r²SCAN+rVV10 gives Ag1 F7 Ru1 (P2$_1$/c, No. 14) a minimum Ru–F interatomic distance of 1.83 Å and a minimum Ag–F interatomic distance of 2.02 Å.

r²SCAN+U+rVV10 gives Cl8 Co1 Mg3 (R$\bar{3}$m, No. 166) a minimum Co–Cl interatomic distance of 2.46 Å and a minimum Mg–Cl interatomic distance of 2.49 Å.